AuPbSeF (#129) by optB88-vdW => V/N 20.5 Å³/atom